formula & symmetry & case & functional & remark & distance from Zn to its nearest atom (in the bulk, charge -1) [Å] & Löwdin charge of Zn (in the bulk, charge -1) [e] \\
\hline
GaP & F-43m & Zn on Ga's site at the Ga core of the Lomer edge dislocation, Burgers vector 1/2⟨110⟩, line along ⟨110⟩, glide plane (001), core structure: 5/7 ring, one defect per 15.4 Å of line & r2SCAN & the crystal between the cell's cores is strongly sheared & 2.35 & 1.29 \\